First-principles data

HSE06+D3(BJ)//r2SCAN+rVV10 run on a 6-atom Sb cluster on Si(111), with one H on each top Si atom, unreacted with the surface (remark: the same calculation in r2SCAN+rVV10 missed its lab check; rests on an intact structure that is metastable against reacting with the surface; the flat form isn't level) finished: energy of the heaped or upright form less the flat-lying form = -2.06 eV